{"compound": "underdense amorphous InGaZnO4 of density 5.53 g/cm³", "system": "Zn atom (bonded to 5 O at 1.96 to 2.50 Å), defect-free, quenched sample 8", "method": "r2SCAN with semicore states", "remark": "such values missed their lab check; a learned potential made the glass", "C_Q (e²qQ/h) of ⁶⁷Zn [MHz]": -15.1}